DFT results

| Formula | Case | Method | Remark | Stable charge across the gap of Si [e] |
|---|---|---|---|---|
| Si dangling bond (backed by three O) with added OH near the interface of SiO2 on Si(110) | 4.3 Å into the a-SiO$_2$ from interface 2 | r2SCAN | one site in one model; shallow levels aren't counted; a lower structure may be missing | 0.00 |